Simulation summary

With rVV10, we obtain for monoclinic PoTeSe4 (P2/m) a bulk modulus of 33 GPa. Calculations on monoclinic Sr3Ca5As4 (C2) with GGA-PBEsol yield a bulk modulus of 37 GPa. With PET-OMAD-S (machine-learned potential), we obtain for tetragonal Nb2Zn (P4/nmm) a bulk modulus of 133 GPa. Calculations on Sr2BiSbO6 (C2/m) with GGA-PBEsol yield a bulk modulus of 130 GPa. Calculations on HfZr2S3Se3 (P3m1) with rVV10 yield a bulk modulus of 37 GPa. With PET-MAD-S 1.6 (machine-learned potential), we obtain for tetragonal Sr2Ge3Al5 (P-4m2) a bulk modulus of 57 GPa. Calculations on tetragonal Zr4TiGa (P4/mmm) with GGA-PBEsol yield a bulk modulus of 106 GPa. With GGA-PBEsol, we obtain for trigonal CsLiSnBr6 (P312) a bulk modulus of 12 GPa. With GGA-PBEsol, we obtain for RbNaPH (P3m1) a bulk modulus of 17 GPa. Calculations on rhombohedral CdGaAsTe (R3m) with MACE-MPA-0 (machine-learned potential) yield a bulk modulus of 43 GPa. With GGA-PBEsol, we obtain for orthorhombic BaPtGaSn2 (Imm2) a bulk modulus of 70 GPa. With GGA-PBEsol, we obtain for monoclinic NbV2In3 (C2/m) a bulk modulus of 136 GPa. Calculations on CuAgCdGeS2Te2 (P1) with MACE-MPA-0 (machine-learned potential) yield a bulk modulus of 44 GPa. With PET-OMAD-S (machine-learned potential), we obtain for tetragonal TiMoPd (P4/nmm) a bulk modulus of 183 GPa. Calculations on YPt2Ag3 (Imm2) with GGA-PBEsol yield a bulk modulus of 144 GPa. With HISS, we obtain for rhombohedral Cd2Zn3SSe4 (R3m) a bulk modulus of 63 GPa.